{"compound": "aqueous SiF₃-NHCH₃ + HF + H₃O⁺ reaction (Si–N cleavage, SiCN cluster model)", "system": "3 further explicit waters, etchant at 1 mol/L, its parts already together, associative path", "method": "PBE0-D3(BJ)/SMD//B3LYP-D4", "remark": "this method missed its lab check; the change with temperature is unreliable; ωB97M-V's Si-N barriers are far below those from measured etch rates", "common logarithm of the transition-state theory (TST) rate per bond per second with 1 molar pre-associated etchant at 80 °C": 1.6}